Simulation summary

When SrMg2Pd [R3m] is calculated with v2-sregTM, the density of states within about 0.2 eV of the Fermi energy is 0.602 states/eV per atom and the ⟨v_F⟩ is 5.835 10⁵ m/s.

We ran PBEsol on Zn2Cd3HgO6 [P1] and found that its incompressibility is 114 GPa.

We ran r2SCAN on orthorhombic Ag₂HgSnSe₂Te₂ [Fmm2, no. 42] and found that its a is 8.756 angstrom, its b-axis length is 8.999 angstrom, its c is 12.61 angstrom, its density is 6.340 g/cc, its mean distance to the closest neighbouring atom is 2.672 angstrom and its avg. distance from Ag to its 4 NNs is 2.711 angstrom.

When Zr4AuIn [P2/m] is calculated with optB88-vdW, the density of states within about 0.4 eV of the Fermi energy is 0.966 states/eV per atom.

When tetragonal BeHg₄Se₅ [I-4, no. 82] (biaxially strained by +1% in the (001) plane) is calculated with HSE06, the cell volume per atom is 26.5 Å³/atom.

When In3Al3As2Sb4 [P3m1] is calculated with SevenNet-l3i5 (machine-learned potential) (remark: without LO-TO splitting), the top zone-centre optical mode is 309 cm^-1.

We ran MS0 on cubic Sn₆SiO₈ [F-43m, no. 216] and found that its computed lowest direct bandgap is 1.716 eV.

When Ga3AlP4 [P-4m2] is calculated with r2SCAN, the lowest optical phonon frequency at Γ (imaginary shown as negative) is 92.23 cm^-1, the average κ_L at 300 K is 52.10 W m⁻¹ K⁻¹, the phonon thermal conductivity κ_ph in the plane normal to c at 300 K is 55.49 W m⁻¹ K⁻¹, the c-axis phonon thermal conductivity κ_ph at T = 300 K is 45.31 W m⁻¹ K⁻¹ and the direction-averaged lattice contribution to the thermal conductivity at 300 K with every element isotopically pure is 54.09 W m⁻¹ K⁻¹.